{"formula": "GeBi₂Te₄", "sg": "R3̄m", "case": "substitutional As on the Te site (6-fold site), 1 in every 16 substituted", "xc": "optB88-vdW", "remark": "doubtful: it includes the strain energy of another functional's geometry", "substitution energy E_sub [eV]": 1.07}
{"formula": "MgScGaO₄", "sg": "R3m", "case": "substitutional Au on the Mg site, 1 in every 4 substituted", "xc": "DFT (PBEsol)", "substitution energy E_sub [eV]": 7.39}